Simulation summary

We ran RPBE ΔSCF on r2SCAN+rVV10 geometries on a surface Al atom (bonded to 6 Ni and 4 Al, and to F of the adsorbate; 0.1 Å above the adsorbate-free surface's top heavy atom; Al-Ni 2.46 to 2.62 Å, Al-Al 2.88 to 3.01 Å, Al-adsorbate F 1.70 Å; one of 2 alike) beside reacted SF6 (split into F3S (on Ni) and 3 × F (on Al)) on bare (110) face of NiAl (coverage 1.08 × 10¹⁴ cm⁻²) (remark: its lab check passed, but had no case like this; its calibration, in a metal, may not carry over; other products may be lower) and found that its Al 2p3/2 binding energy (referenced to the Fermi level, calibrated to one measured line) is 72.81 eV.